First-principles data

| crystal | space group | case | functional | remark | shear strain (engineering) at peak stress [%] |
|---|---|---|---|---|---|
| Ni3Si | Pm-3m | L12 structure, in shear on (111) along [11-2], other stresses relaxed | r²SCAN | not checked against measurements; in r2SCAN an instability sets in before the peak | 15.8 |